Computed values

With r²SCAN+rVV10, we obtain for the reaction O-H* + SiH3(NSi2H6) → O-SiH3* + disilazane on methylated a-SiO₂ representing SiOCH, with surface densities of 2.8 nm⁻² for Si-CH₃ and 1.4 nm⁻² for OH (1.45 nm² cell) (remark: one patch of a glass that a learned potential made; the slab may have a lower form) a H–N separation at the saddle point for the bond that forms of 1.14 Å, a Si–O separation at the saddle point for the bond that forms of 2.25 Å, an O–H separation at the saddle point for the bond that breaks of 1.39 Å, a Si–N separation at the saddle point for the bond that breaks of 1.86 Å, a TS imaginary frequency (lower bound) of 433 1/cm and a ZPE correction to ETS (reference: separated reactants) of -0.01 eV.
Calculations on the reaction N-H* + Hf(NEtMe)4 → N-Hf(NEtMe)3* + HNEtMe (Hf(NEtMe)4 = tetrakis(ethylmethylamido)hafnium) on amorphous Si3N4 with 4.3 NH2 and 4.3 NH per nm² (2.33 nm² cell) with r²SCAN+rVV10 (remark: one patch of a glass that a learned potential made; the slab has a lower form) yield a H–N separation at the saddle point for the bond that forms of 1.33 Å, a Hf–N separation at the saddle point for the bond that forms of 2.39 Å, a N–H separation at the saddle point for the bond that breaks of 1.29 Å, a Hf–N separation at the saddle point for the bond that breaks of 2.23 Å, a TS imaginary frequency (lower bound) of 1145 1/cm and a ZPE correction to ETS (reference: separated reactants) of -0.01 eV.
Calculations on the reaction NH2* + H* → NH3(g) (recombinative desorption) at an adatom and the nearest rest atom (N-H and Ga-NH2) on N-adatom-decorated GaN(0001)-(2×2) covered with H apart from the reacting site (1.05 nm² cell) with r²SCAN+rVV10 yield a TS distance between the H and N atoms that become bonded of 1.27 Å, a transition-state interatomic distance of the N–H bond broken in the reaction of 1.44 Å, a transition-state interatomic distance of the Ga–N bond broken in the reaction of 2.06 Å and a lower bound on ν_imag at the transition state of 1250 1/cm.
Calculations on the reaction SiMe2(nBu)(NMe2) → C8H20NSi* + H* (by C-H scission, with the H going to the surface's N; SiMe2(nBu)(NMe2) = butyl(dimethylamino)dimethylsilane) on bare TiN(100) surface (1.16 nm² cell) with r²SCAN+rVV10 (remark: crowded by its periodic images) yield a H–N separation at the saddle point for the bond that forms of 1.29 Å, a C–H separation at the saddle point for the bond that breaks of 1.51 Å and a TS imaginary frequency (lower bound) of 1323 1/cm.